YRhBi2 in P4/nmm, (100) surface, 11.3 Å film; PBEsol; vacuum work function 3.94 eV
La2ZnIn in P4/mmm, No. 123, (1 1 0) facet, 10.6 Å thick; HSE06 (remark: doubtful: the cells may differ in a second way, such as a distortion that only some of them made, so their differences needn't come from the stated change); vacuum work function 3.00 eV
In3Te in R-3m, No. 166, (11-20) facet, 6.2 Å thick; HSE06; vacuum work function 3.91 eV
ScCrAs2 in R-3m, No. 166, (11-20) facet, 3.8 Å thick; LDA+SOC; vacuum work function 4.43 eV
FeCoPt4Ni2 in I4/mmm, No. 139, (1 0 0) facet, 5.7 Å thick; HSE12s (remark: doubtful); vacuum work function 4.79 eV
BaMg2Au, (001) film, about 13 Å thick (on the ordered crystal's own axes), with In for the outermost Mg; HSE06; vacuum work function 3.64 eV
ScPtIn2 in Cmcm, (001) surface, 7.6 Å film; HSEsol; vacuum work function 4.00 eV
ScPtGa in Pnma, No. 62, (0 1 0) facet, 6.5 Å thick; r²SCAN+SOC; vacuum work function 4.33 eV